[DFT-r2SCAN] monoclinic Nb4Fe5Ge3 (C2/m): K0 = 176 GPa
[r2SCAN+U] monoclinic Li8Mn3Hf4O15 (Cm): maximum on-site magnetic moment = 3.93 μ_B, saturation magnetic polarisation Js = 0.00 T, energy by which FM order is favored over the best competing order = -182 meV per magnetic atom
[DFT-r2SCAN] Y9C (C2221): volume = 30.7 A^3/atom
[r2SCAN+rVV10] triclinic Mg3O2(SeO3) (P-1): computed electronic band gap = 2.73 eV
[DFT-r2SCAN] rhombohedral Cu7In6TiO14 (R-3) (remark: the magnetic order is undecided): net magnetization = 0.03 μB per atom
[DFT-r2SCAN] triclinic BaBiSnF7 (P-1): computed electronic band gap = 3.82 eV
[DFT-HSE06] BaLaMnF7 (P21/c): computed electronic band gap = 6.15 eV
[DFT-r2SCAN] trigonal MgGa2C2 (P3): ΔEf = -0.07 eV/atom
[r2SCAN+rVV10] monoclinic Cu2Ni3S4 (P21/c): mass density = 5.82 g/cm³, decomposition energy (negative if stable) = 66 meV per atom, E_coh = 4.27 eV/atom, Fermi-level density of states = 0.25 per eV per atom
[DFT-HSE06] monoclinic Sr3La3Al3Ti2ReO18 (Cm): maximum on-site magnetic moment = 1.40 μ_B, saturation magnetic polarisation Js = 0.00 T, energy by which FM order is favored over the best competing order = -36 meV per magnetic atom
[DFT-r2SCAN] trigonal Mo3CrFe6Ge2 (P3m1): computed electronic band gap = 0.00 eV
[r2SCAN+U] rhombohedral Co2Ti3V(PO4)6 (R3): computed electronic band gap = 0.79 eV